- amorphous Al$_{2}$O$_{3}$–ZrO$_{2}$ (57.5 mol% Al$_{2}$O$_{3}$, 42.5 mol% ZrO$_{2}$): r2SCAN with HSE06's shift (remark: a learned potential made the glass) calculated E$_{g}$ (Tauc) 5.504 eV, index of refraction (n) for 633 nm light 1.862